DFT results

According to r2SCAN, an O atom (bonded to 1 In and 2 Ga; 3.33 Å from the defect) at an O vacancy holding one H (charge +1; as H on metal; the missing O was bonded to 1 In and 3 Zn; nearest metals Zn at 1.9 Å, Zn at 2.3 Å, In at 2.6 Å, Zn at 2.9 Å and Ga at 3.2 Å) in amorphous InGaZnO<sub>4</sub> quenched at 270 K/ps (remark: such values missed their lab check; a learned potential made the glass; includes a lasting rearrangement of the glass) has a ¹⁷O NMR quadrupolar coupling parameter C_Q of 4.93 MHz and a quadrupolar asymmetry parameter η<sub>Q</sub> of 0.73.